Compound, Symmetry, Case, Method, Remark, Directional harmonic mean hole mass ⟨1/mh*⟩⁻¹ [mₑ]
SnPb5S3Te2Se, Cm, -, mBJ, doubtful, 0.247
monoclinic TaNaOCl4, "C2/m, #12", "freestanding sheet, layer count 1", MVS, doubtful, 2.505